HfZr2As3 (space group Immm) was studied in DFT-r2SCAN, where its band centre from the Fermi level (filled shells, As 4p) equals -4.22 eV.

hexagonal LaCu$_{2}$ (space group P6/mmm, #191) was studied in DFT-r2SCAN, where its nearest neighbours (Cu–Cu) equals 2.48 Å and its nearest neighbours (La–Cu) equals 3.15 Å.

tetragonal YMnSiN (space group P4/nmm, #129) was studied in DFT-r2SCAN, where its field gradient Vzz (Si) equals -1.60 ×10²¹ V/m², its field gradient's asymmetry (Si) equals 0.98, its field gradient Vzz (N) equals -0.85 ×10²¹ V/m², its field gradient's asymmetry (N) equals 0.29, its quadrupole coupling size (N) equals 0.419 MHz and its highest NQR line (N) equals 0.344 MHz.

hexagonal Mg$_{6}$IrIn$_{2}$ (space group P$\bar{6}$2m, #189) was studied in DFT-r2SCAN, where its volume equals 21 Å³ per atom.